LAK on r2SCAN geometries run on amorphous InGaZnO4 (cooled at 3 K/ps), O atom (bonded to 3 In and 1 Ga; 2.80 Å from the defect) at an O vacancy holding one H (charge +1; as H on metal; the missing O was bonded to 3 In and 1 Zn; nearest metals Zn at 2.0 Å, In at 2.0 Å, In at 2.7 Å, In at 3.1 Å and Ga at 3.3 Å) (remark: such values missed their lab check; a learned potential made the glass) finished: quadrupole coupling C_Q of ¹⁷O = -3.71 MHz